Calculated properties

formula & space group & system & theory & remark & result & measured \\
\hline
ZrAgZnIn & Cmm2 & - & HSE06 & - & N(E) within ~0.4 eV of EF 0.377 states/eV per atom & - \\
Ga₃PNSb & Cm & - & r²SCAN+SOC & - & N(E) within ~0.4 eV of EF 0.129 states/eV per atom & - \\
Ta₄Nb₇Mo & I4/mmm & - & HSE06 & - & N(E) within ~0.4 eV of EF 1.059 states/eV per atom & - \\
Ba₂Mn₂Ni₂SbAs₃ & C2 & - & PBEsol & - & N(E) within ~0.4 eV of EF 0.698 states/eV per atom; near-EF spin polarization 22.17 %; highest Gamma-point phonon wavenumber of the calculated cell 268.5 cm^-1; largest on-site spin moment 2.956 Bohr magnetons & - \\
ZrTa₃Si₄Te₄ & I4mm & +1.2% biaxial strain in the (001) plane & LDA & - & N(E) within ~0.4 eV of EF 0.402 states/eV per atom & - \\
Ti₂Mo₂S₅Te₃ & P3m1 & +2.25% uniaxial strain along [1-100], other dimensions held & HSE12s & - & N(E) within ~0.4 eV of EF 0.187 states/eV per atom & - \\
Ta3NbPd4 & I4/mmm & - & PBEsol & - & N(E) within ~0.4 eV of EF 0.706 states/eV per atom; highest Gamma-point phonon wavenumber of the calculated cell 228.0 cm^-1; mixing enthalpy with respect to P4/mmm NbPd and P4/mmm TaPd -2.145 meV per atom & - \\
Cu₄SnPbTe₆ & Cm & - & r²SCAN+rVV10 & - & N(E) within ~0.4 eV of EF 0.350 states/eV per atom & - \\
InSc₃Ag₂ & P4/mmm & - & optB88-vdW & - & N(E) within ~0.4 eV of EF 0.981 states/eV per atom & - \\
CrIr₃ & Pm3̄m & - & r2SCAN & - & N(E) within ~0.4 eV of EF 0.688 states/eV per atom; near-EF spin polarization 36.26 %; largest on-site spin moment 2.381 Bohr magnetons & - \\
MnAu2 & I4/mmm & - & HSE06 & - & N(E) within ~0.4 eV of EF 0.288 states/eV per atom; near-EF spin polarization -18.91 %; largest on-site spin moment 4.438 Bohr magnetons & ordered moment = 3.04 μB (tetragonal, for Mn, 290 K) \\
Sc₆IrRuPt₄ & C2/m & - & PBEsol & doubtful: the cells may differ in a second way, such as a distortion that only some of them made, so their differences needn't come from the stated change & N(E) within ~0.4 eV of EF 0.569 states/eV per atom; mixing enthalpy with respect to P3̄m1 Sc₃RuPt₂ and P3̄m1 Sc₃IrPt₂ 0.737 meV per atom & - \\
FeIr2 & P-3m1 & - & optB86b-vdW & - & N(E) within ~0.4 eV of EF 1.111 states/eV per atom; near-EF spin polarization -1.15 %; largest on-site spin moment 2.369 Bohr magnetons & - \\
Pd₂AuSn₂ & C2/m & - & OFR2 & - & N(E) within ~0.4 eV of EF 0.306 states/eV per atom & - \\
Cd₂InBi & P4/mmm & - & PBEsol & - & N(E) within ~0.4 eV of EF 0.457 states/eV per atom; highest Gamma-point phonon wavenumber of the calculated cell 108.8 cm^-1 & - \\
Al₆SbAsTe₄ & C2/m & - & BEEF-vdW & - & N(E) within ~0.4 eV of EF 0.287 states/eV per atom; mixing enthalpy with respect to Immm Al₃SbTe₂ and Immm Al₃AsTe₂ 1.902 meV per atom & - \\